compound; symmetry; functional; remark; result
orthorhombic CuP; No. 63; DFT (r2SCAN); -; "free-carrier plasma frequency 5.95 eV; RMS Fermi velocity 8.30 ×10⁵ m/s; resistivity–mean free path product (ρλ) 12.2 ×10⁻¹⁶ Ω m²; minimum plasma frequency 5.41 eV; largest principal value of ωp 6.59 eV; ρ0λ along the best axis 10.6 ×10⁻¹⁶ Ω m²"
tetragonal SbTi2; No. 139; DFT (r2SCAN); -; volume 19 Å^3/atom
BaScMgSn2; I-4m2; DFT (r2SCAN); -; "R(450 nm) 45 %; R(550 nm) 41 %; R(633 nm) 45 %; R(650 nm) 45 %"
monoclinic C3H6Br2Cu2N6; No. 11; r²SCAN+rVV10; elastically unstable; "11 component of the elastic stiffness tensor in Voigt notation 28.6 GPa; 12 component of the elastic stiffness tensor in Voigt notation 12.5 GPa; 13 component of the elastic stiffness tensor in Voigt notation 16.5 GPa; 22 component of the elastic stiffness tensor in Voigt notation 70.5 GPa; 23 component of the elastic stiffness tensor in Voigt notation 22.9 GPa; 33 component of the elastic stiffness tensor in Voigt notation 26.8 GPa"
trigonal Cl6CoMg2; No. 162; r²SCAN+U+rVV10; -; "size of the Co NMR quadrupolar coupling CQ 88.8 MHz; max. NQR freq. (Co) 19.0 MHz; Vzz(Cl) 3.20 ×10²¹ V/m²; asymmetry parameter η of the Cl EFG tensor 0.67; size of the Cl NMR quadrupolar coupling CQ 6.32 MHz; max. NQR freq. (Cl) 3.39 MHz"
monoclinic AlSbTe3; No. 11; r²SCAN+rVV10; elastically unstable; "44 component of the elastic stiffness tensor in Voigt notation 4.9 GPa; 55 component of the elastic stiffness tensor in Voigt notation 4.8 GPa; 66 component of the elastic stiffness tensor in Voigt notation -0.7 GPa; 15 component of the elastic stiffness tensor in Voigt notation 1.6 GPa; 25 component of the elastic stiffness tensor in Voigt notation -1.3 GPa; 35 component of the elastic stiffness tensor in Voigt notation 2.2 GPa"
C13H18O2; P-1; r²SCAN+rVV10; -; enthalpy of formation -0.2 eV per atom
tetragonal BrCs2F; No. 129; r²SCAN+rVV10; -; "energy above the hull (EAH) 46 meV/atom; cohesive energy (E_coh) 3.42 eV per atom; mass per unit volume 4.06 g/cm^3"
monoclinic CeKO5V; No. 15; r²SCAN+SOC; -; "spin-orbit-induced spin splitting in the valence band 0.00 meV; coefficient α of the SOC-induced valence-band spin splitting 0.00 eV Å; spin splitting of the conduction band 0.00 meV; spin-splitting coefficient αCB 0.00 eV Å"
cubic O12PbRb4U3; No. 229; r²SCAN+SOC; -; "spin-orbit-induced spin splitting in the valence band 0.00 meV; coefficient α of the SOC-induced valence-band spin splitting 0.00 eV Å; spin splitting of the conduction band 0.00 meV; spin-splitting coefficient αCB 0.00 eV Å"
TaNiRuRh; Pmmm; DFT (r2SCAN); -; volume 14 Å^3/atom
tetragonal Cl2F5K3Zn2; No. 139; r²SCAN shifted to the HSE06 gap; -; "n(E ⊥ c) at 589 nm 1.57; refractive index nc at 589 nm 1.61"